Calculated properties

compound & space group & theory & result \\
\hline
Zr2AlGe & P21/m & r²SCAN & density 6.08 g/cm³; energy above competing phases 23 meV/atom; cohesive energy 5.47 eV/atom; states at Fermi level 0.44 per eV per atom \\
orthorhombic Pd2Se3 & Pmmn & r2SCAN+rVV10 & density 6.31 g/cm³; energy above competing phases 35 meV/atom; cohesive energy 3.71 eV/atom \\